| compound | space group | system | method | mean electron effective mass [electron masses] |
|---|---|---|---|---|
| InGaO3 | P61 | - | r2SCAN | 0.33 |
| InScGe2O7 | C2 | - | r2SCAN | 0.38 |
| Ca3SO6 | R-3 | fixed Ca3SeO6 cell | TASK | 0.99 |
| Pb2ZnO2Cl2 | C2/m | - | r²SCAN+rVV10 | 0.45 |